Calculated properties

When C on Si's site next to O on C's site in 4H-SiC (P63mc) (4H polytype, charge +1, Cs symmetry, atom: the defect's C, with 3 C as neighbours) is calculated with r2SCAN, the single-atom (Einstein) wavenumber (stiffest axis, with all other atoms held) is 783 cm-1, the single-atom (Einstein) wavenumber (middle axis, with all other atoms held) is 776 cm-1 and the single-atom (Einstein) wavenumber (softest axis, with all other atoms held) is 471 cm-1.

When the Ta_Hf–H_i center in HfO2 (Pca2_1) (charge -3, C1 symmetry, atom: the defect's H, with 1 Ta, 2 Hf and 3 O as neighbours) is calculated with r2SCAN, the single-atom (Einstein) wavenumber (stiffest axis, with all other atoms held) is 1910 cm-1, the single-atom (Einstein) wavenumber (middle axis, with all other atoms held) is 1311 cm-1 and the single-atom (Einstein) wavenumber (softest axis, with all other atoms held) is 723 cm-1.

We ran HSE06 on Al on B's site next to C on B's site in h-BN (P63/mmc) (at the measured lattice, charge 0, C1 symmetry, atom: the defect's C, with 3 N as neighbours) and found that its single-atom (Einstein) wavenumber (stiffest axis, with all other atoms held) is 1189 cm-1.

When the Cl_Se–V_W center in 2H-WSe2 (2H polytype, at the measured lattice, charge 0, C1 but nearly Cs symmetry, atom: the defect's Cl, with 2 W as neighbours) is calculated with RPBE (remark: the ground state's spin is unsure), the single-atom (Einstein) wavenumber (stiffest axis, with all other atoms held) is 278 cm-1.

When the O_N–V_Al center in wurtzite AlN (charge 0, Cs symmetry, atom: the defect's O, with 3 Al as neighbours) is calculated with PBEsol at r2SCAN's lattice (remark: the ground state's spin is unsure), the single-atom (Einstein) wavenumber (stiffest axis, with all other atoms held) is 605 cm-1.

We ran r2SCAN on the Si_Al–Si_Al center in zinc blende AlAs (F-43m) (charge 0, Cs symmetry, atom: the defect's Si with the longer distance to its nearest As, with 3 As and 3 Al as neighbours) (remark: the defect has a further local mode, which wasn't calculated) and found that its single-atom (Einstein) wavenumber (stiffest axis, with all other atoms held) is 327 cm-1, its single-atom (Einstein) wavenumber (middle axis, with all other atoms held) is 326 cm-1 and its single-atom (Einstein) wavenumber (softest axis, with all other atoms held) is 224 cm-1.

We ran r2SCAN on As on C's site next to N on C's site in C (Fd-3m) (charge +1, Cs symmetry, atom: the defect's N, with 2 C and 1 As as neighbours) and found that its single-atom (Einstein) wavenumber (stiffest axis, with all other atoms held) is 1065 cm-1, its single-atom (Einstein) wavenumber (middle axis, with all other atoms held) is 954 cm-1 and its single-atom (Einstein) wavenumber (softest axis, with all other atoms held) is 685 cm-1.

When B_Si in sinoite (Si2N2O) (charge +1, C1 symmetry, atom: the defect's B, with 1 O and 3 N as neighbours) is calculated with r2SCAN, the single-atom (Einstein) wavenumber (stiffest axis, with all other atoms held) is 741 cm-1, the single-atom (Einstein) wavenumber (middle axis, with all other atoms held) is 629 cm-1 and the single-atom (Einstein) wavenumber (softest axis, with all other atoms held) is 603 cm-1.

We ran RPBE at r2SCAN's lattice on the Ga_Al–N_O center in θ-Al2O3 (charge -1, at a 4-fold site of O, Cs symmetry, atom: the defect's N, with 1 Ga and 3 Al as neighbours) and found that its single-atom (Einstein) wavenumber (stiffest axis, with all other atoms held) is 860 cm-1.

When the Al_Si–Hf_Si center in alpha-quartz SiO2 (P3_221) (charge 0, C1 symmetry, atom: the defect's Al, with 4 O as neighbours) is calculated with r2SCAN, the single-atom (Einstein) wavenumber (stiffest axis, with all other atoms held) is 617 cm-1, the single-atom (Einstein) wavenumber (middle axis, with all other atoms held) is 530 cm-1 and the single-atom (Einstein) wavenumber (softest axis, with all other atoms held) is 391 cm-1.